When Cu_i in β-carborundum (defect charge +1, concentration 1e20 cm⁻³, carrier-phonon scattering not included) is calculated with HSE06 (partly with r2SCAN force constants) + T-matrix and Boltzmann transport (remark: the same calculation in r2SCAN missed its lab check on dopants that give free carriers; the defect's scattering is probably a little low), the mean phonon-defect scattering rate τ⁻¹ at 2 THz from the force-constant perturbation VK alone is 0.087 ns⁻¹, the mean phonon-defect scattering rate τ⁻¹ at 3 THz from the force-constant perturbation VK alone is 0.50 ns⁻¹, the mean phonon-defect scattering rate τ⁻¹ at 4 THz from the force-constant perturbation VK alone is 1.9 ns⁻¹, the mean phonon-defect scattering rate τ⁻¹ at 6 THz from the force-constant perturbation VK alone is 13 ns⁻¹, the mean phonon-defect scattering rate τ⁻¹ at 8 THz from the force-constant perturbation VK alone is 56 ns⁻¹ and the mean phonon-defect scattering rate τ⁻¹ at 12 THz from the force-constant perturbation VK alone is 90 ns⁻¹.